First-principles data

DFT (PBEsol) gives zinc at the magnesium position (ZnMg) (10-fold site) in Mg$_4$AuSn (No. 166) (1 in 16) a density of states within about 0.4 eV of the Fermi level of 0.372 states/eV per atom.

HSEsol gives Pt$_2$BiSe$_3$ (No. 166) a density of states within about 0.4 eV of the Fermi level of 0.359 states/eV per atom.

r2SCAN meta-GGA gives the neutral iron vacancy (VFe) (next to 4 Fe and 8 Ni) in Fe$_3$PtNi$_4$ (No. 139) (32-atom cell) a density of states within about 0.4 eV of the Fermi level of 0.555 states/eV per atom, a spin polarisation near the Fermi level of -49.05 %, a net spin moment of the cell of 47.14 μB and a largest spin moment on one atom of 3.264 μB.

BLYP predicts that Al substituting for B (site 3 of 4) in FeCo2NiB4 (Pm) (1 in 16) has a density of states within about 0.4 eV of the Fermi level of 0.385 states/eV per atom.